## HgSrSiS₄ in Pnn2, no. 34
r²SCAN+rVV10 results
least principal strain coefficient in a field along the polar axis: -2.6 pC/N
largest coupling of a shear thickness vibration: 1.0 %
largest transverse coefficient e31,f of a clamped film: 0.21 C/m²
largest harvesting figure e31,f²/ε: 0.4 GPa

## CaLiAsO₄ in P31c, no. 159
r2SCAN results
least principal strain coefficient in a field along the polar axis: -0.6 pC/N
largest coupling of a shear thickness vibration: 5.3 %
largest transverse coefficient e31,f of a clamped film: 0.56 C/m²
largest harvesting figure e31,f²/ε: 3.4 GPa

## CdBaSiO₄ in Ama2, no. 40
r2SCAN results
least principal strain coefficient in a field along the polar axis: -0.4 pC/N
largest coupling of a shear thickness vibration: 21.1 %
largest transverse coefficient e31,f of a clamped film: 1.23 C/m²
largest harvesting figure e31,f²/ε: 12.3 GPa

## SrLiAsO₄ in P31c, no. 159
r2SCAN results
least principal strain coefficient in a field along the polar axis: -0.3 pC/N
largest coupling of a shear thickness vibration: 1.2 %
largest transverse coefficient e31,f of a clamped film: 0.23 C/m²
largest harvesting figure e31,f²/ε: 0.8 GPa